Simulation summary

r²SCAN+rVV10//rev-vdW-DF2 gives the reaction Ir(cyclo[CCHCHCHCH])(C2H4)2* → Ir(C2H4)2* + cyclo[CCHCHCHCH]* on Ir(100) (remark: this method puts whole depositions too far uphill; an adsorbate's ring lies on the surface, and has nearly left its metal; a bond is so stretched that an adsorbate may be little more than its pieces) a reaction energy (each species adsorbed separately) of -0.13 eV. r²SCAN+rVV10//rev-vdW-DF2 gives the formation of AlH* and N(CH$_3$)$_3$* from AlH(N(CH$_3$)$_3$)* on the NiAl(100) surface terminated by Al atoms (remark: this method puts whole depositions too far uphill) a reaction energy (each species adsorbed separately) of 0.05 eV. RPBE//rev-vdW-DF2 gives the decomposition of surface-bound CH$_2$CCHCHCHCCH to surface-bound CHCCHCHCHCCH and hydrogen adatom on Rh(100) (remark: not checked against measurements) a reaction energy (each species adsorbed separately) of -0.37 eV.